Computed values

Calculations on an isolated pair of neutral Cu and Mo atoms (lowest electronic state found, relative to the separate atoms) with scalar-relativistic CCSD(T) (remark: not checked against measurements; less sure, as one determinant describes the pair poorly) yield an interaction energy (1 Å apart) of 118.9 eV, an interaction energy (1.1 Å apart) of 74.55 eV, an interaction energy (1.2 Å apart) of 47.05 eV, an interaction energy (1.3 Å apart) of 29.90 eV, an interaction energy (1.5 Å apart) of 11.80 eV and an interaction energy (1.6 Å apart) of 7.148 eV.
With r²SCAN+rVV10, we obtain for an unsupported (011) nanosheet comprising 8 cationic layers of orthorhombic Pca21-HfO2 (P_s along c, 1 × (Cl⁻ on the + face, H⁺ on the − face) adsorbed per cell of area 37 Å²) (remark: not checked against measurements) a mean cation Bader charge in cation layer 7 (counted from the polarization's positive face) of 2.67 e and a mean cation Bader charge in cation layer 8 (counted from the polarization's positive face) of 2.61 e.
With PBEsol + Landauer transport, we obtain for Si substituting for Ti at the asymmetric 82° grain boundary (-1 3 -2)/(-1 0 1) in C54 TiSi2 (lowest arrangement found, 2.48 antisite atoms per nm², with a the shortest axis and c the longest) (remark: the same calculation in r2SCAN missed its lab check on pure metals' clean boundaries; includes any change in the boundary's own structure) a specific resistance added to the clean boundary's of 0.24 fΩ m².
Calculations on the aqueous cleavage of the Si-O bond of SiF-O at a corner of the cage Si4O6, whose other corners bear H (a cluster model of SiO2) by F⁻ (3 further explicit waters, etchant at 1 mol/L, associative path) with LC-ωPBE-D3(BJ)/SMD//B3LYP-D4 (remark: this method missed its lab check; the change with temperature is unreliable; rough, as its top isn't a saddle) yield a log10 of the Eyring rate per bond in s⁻¹ (80 °C, 1 mol/L of etchant) of 4.8.
With DFT (r2SCAN), we obtain for Hf-doped InGaZnO4 (R3m, 6.25% of In sites, 7.7×10²⁰ cm⁻³) (crystal with Ga and Zn in separate layers, periodic array of neutral dopants, at the undoped r2SCAN lattice, site symmetry 3m, no spin-orbit coupling) (remark: not checked against measurements; another form is close in energy, and other methods may prefer it) a band velocity relative to the undoped band's (corrected for the array's band folding, at the Fermi surface) of 0.98, a spectral weight kept by the unfolded band (at the Fermi surface) of 99 %, a share of the band on Hf (at the Fermi surface) of 0.7 % and a share of the band on the replaced atom before doping (at the Fermi surface) of 1.8 %.
Calculations on wurtzite Ga0.75Sc0.25N with 8.33% La on the cation sublattice (zero stress, one Ga32Sc12La4N48 SQS supercell, coherent switching path through the planar layered-hexagonal structure) with r²SCAN+rVV10 (remark: this method missed its lab check; real films switch at far lower fields) yield an intrinsic coercive field from the path's steepest slope (forward) of 24.3 MV/cm and an intrinsic coercive field from the path's steepest slope (backward) of 24.3 MV/cm.
With rev-vdW-DF2, we obtain for a single Ru adatom on TiN(111), with a full layer of NH in the places of the next N (remark: the same calculation in r2SCAN+rVV10 missed its lab check on metal adatoms; the adatom is metastable, as it's lower once it enters or rearranges the surface; it has partly or wholly broken a bond of the surface; an idealized termination) an adsorption energy from the free atom (negative if bound) of -4.271 eV.
With transition-state theory on HSE06-D3(BJ)//r²SCAN+rVV10, we obtain for the reaction N-H* + HfCp2Me2 → N-Hf(C5H5)2Me* + CH4 (HfCp2Me2 = bis(cyclopentadienyl)dimethylhafnium) at a full inhibitor layer of acetylacetone (enol) (bound by Hacac + NH2* → C5H7O2* + NH3; 3.4 per nm²) on amorphous Si3N4 with surface densities of 4.3 NH2 and 4.3 NH per nm² (1.16 nm² surface unit cell, gas-phase pressure of 10 Pa) (remark: not checked against measurements; from a constrained structure, not a true saddle; its edge-sharing tetrahedra may be unusually reactive; one patch of a glass that a learned potential made; the slab has a lower form; with estimated vibrations) a log10 of the rate constant of the reaction from the adsorbed state in s⁻¹ (250 °C) of -67.4.
Calculations on the reaction Si (adatom) + Ga (top layer) → Si (top layer) + Ga (adatom) (an adatom's exchange into the top layer) on clean GaN(10-10) (1.32 nm² cell) with r²SCAN+rVV10 (remark: not checked against measurements) yield an activation barrier of 0.83 eV and a reverse barrier of 2.32 eV.
With HSE06-D3(BJ)//r²SCAN+rVV10, we obtain for the etch step *Zr + *OH + HF(g) → *Zr-F + H2O(g) (HF turning OH into H2O) on hydroxylated monoclinic ZrO2(-111), with 2.3 terminal OH, 2.3 bridging OH and 2.3 H2O per nm² (cell area 1.33 nm²) (remark: not checked against measurements; a better way to the gas may need less) a desorption energy of the gaseous product of 1.10 eV.
Calculations on the gas-phase reaction Ir(thd)(CO)2 + NH3 → Ir(NH2)(CO)2 + Hthd (thd: 2,2,6,6-tetramethyl-3,5-heptanedionato) with CCSD(T)//PBE0-D3(BJ) (remark: not checked against measurements) yield a reaction enthalpy at 298 K of 140.3 kJ/mol.
Calculations on an adlayer of NbCp on Si-terminated NbSi2(10-12) (supercell area of 2.05 nm²) with optB88-vdW//rev-vdW-DF2 (remark: not checked against measurements; the surface itself rearranges; lies above a mixture of thinner and denser layers in rev-vdW-DF2) yield a mean formation energy per adsorbate (4.4 per nm², against Nb(s), CH4(g) and H2(g)) of 4.63 eV.
With DFT-PBEsol, we obtain for the [3-31] step on the (110) surface of WSi2 (C11b structure, unreconstructed, one layer high, from the vicinal (3 2 -3) surface with terraces 5.7 Å wide, mean over the Si atoms with 6 neighbours within 3.13 Å) an outward displacement from the bulk site (normal to the vicinal surface) of -0.05 Å and a mean change in its bond lengths from the bulk of -0.5 %.
Calculations on the surface reaction SiH3F_ads → SiH3_ads + F_ads on single-crystal Ir(111) with r²SCAN+rVV10//rev-vdW-DF2 (remark: the same calculation in rev-vdW-DF2 missed its lab check; it probably has a faster way to split; only an estimate, as no saddle converged; a reactant or product has no intact minimum) yield an energy of the transition state relative to the gas-phase reactant of -0.33 eV.
With r²SCAN + Boltzmann transport with a constant mean free path, we obtain for Ca3Au4 (space group R-3) (r²SCAN geometry) (remark: this method missed its lab check; the bands' parts of the mean Hall coefficient nearly cancel, so unequal scattering could change even its sign) an apparent carrier density from the size of the mean Hall coefficient at 295 K of 2.14 ×10²² cm⁻³ and a Hall mobility at 295 K per nm of mean free path of 1.28 cm²/(V s).
With rev-vdW-DF2//r²SCAN+rVV10, we obtain for the reaction C2H3O2* + NH3 → AcOH + NH2* at a full inhibitor layer of acetic acid (bound by AcOH → C2H3O2* + ½ H2; 7.6 per nm²) on bare Ru(0001) surface (surface cell area 1.57 nm²) (remark: r2SCAN+rVV10 missed its lab check on layers' densities and losses) a transition-state energy (relative to the separated reactants) of 1.00 eV, a reaction energy (from the separated reactants to the adsorbed products) of 0.86 eV, a reaction energy (from the separated reactants to the separated products) of 1.10 eV and a desorption energy of the gaseous product of 0.25 eV.
Calculations on atomic F adsorbed on α-cristobalite SiO2(101) with 4.9 OCH3 per nm² (coverage 0.61 per nm²) with ωB97M-V//r²SCAN+rVV10 (remark: not checked against measurements; distant slab atoms move, so it may depend on the cell's size; at best metastable, as a reacted form is lower in r2SCAN+rVV10) yield an adsorption energy (negative if bound) of -0.93 eV and an adsorption energy (against half a free F2 molecule) of -0.11 eV.
Calculations on a Si dangling bond (backed by three Si, a centre of the Pb family) near the interface of Si2N2O on Si(001) (0.8 Å into the Si from interface 1, total charge 0, reaction: Si• + H2 → Si-H + H) with r²SCAN+rVV10 (remark: one path at one site in one model; the released atom ends up bonded, not free; an end point may not be fully relaxed; more than one step, with one saddle converged; the path dips below its start; the same calculation in HSE06 missed its lab check) yield a forward barrier of 0.94 eV.
Calculations on polar o-ZrO2 co-doped on the cation sublattice with Lu (3.12%) and Ta (3.12%) (unstressed, one Zr30LuTaO64 SQS, uniform polarization inversion, SA-type oxygen displacement across the cation planes, Pbcm structure on the path) with DFT (r2SCAN) (remark: not checked against measurements) yield a switching barrier of 144.1 meV per formula unit, an energy of the reversed state relative to the start, with the dopants left in place of 0.0 meV per formula unit and a spontaneous polarization (half the charge switched along c) of 68.1 μC/cm².
With ωB97M-V without VV10//ωB97X-D3(BJ), we obtain for gaseous Ti(NH2)4 (name: tetraamidotitanium) (remark: not checked against measurements) a mean static electronic polarizability of 11.7 Å³.
Calculations on Ni(O2CH)(g) dissociating to Ni(g) and O2CH(g) with B2GP-PLYP-D3(BJ)//ωB97X-D3(BJ) (remark: not checked against measurements) yield a bond dissociation energy at 0 K of 4.22 eV.
With PBEsol + Landauer transport, we obtain for N at the Σ3 (111)[1-10] symmetric tilt grain boundary (coherent twin) in fcc Rh (interstitial, 5.33 solute atoms per nm²) (remark: the same calculation in r2SCAN missed its lab check on pure metals' clean boundaries; the solute hardly binds there; the solute's site lies off the boundary plane; may not be converged) a specific resistance added to the clean boundary's of 0.225 fΩ m², a specific resistance of 0.303 fΩ m², a mean electron reflection probability of 40.0 % and a Landauer conductance per area of 1.321 ×10¹⁵ S/m².
Calculations on gaseous Hf(OiPr)4 (name: tetraisopropoxohafnium) with binary-encounter-Bethe (BEB) theory on Hartree-Fock orbitals with an ωB97M-V threshold (remark: not checked against measurements; Hartree-Fock's electronic state may differ from DFT's) yield an electron-impact ionization rate coefficient (Maxwellian electrons, kT = 2 eV) of 6.7e-16 m³/s, an electron-impact ionization rate coefficient (Maxwellian electrons, kT = 3 eV) of 6e-15 m³/s, an electron-impact ionization rate coefficient (Maxwellian electrons, kT = 5 eV) of 4.4e-14 m³/s and an electron-impact ionization rate coefficient (Maxwellian electrons, kT = 10 eV) of 2.5e-13 m³/s.
With r²SCAN+rVV10, we obtain for aniline adsorbed on a free monolayer of WSe2 (coverage 0.66 × 10¹⁴ cm⁻², molecular state) (remark: not checked against measurements) an adsorption energy (negative if bound) of -0.62 eV.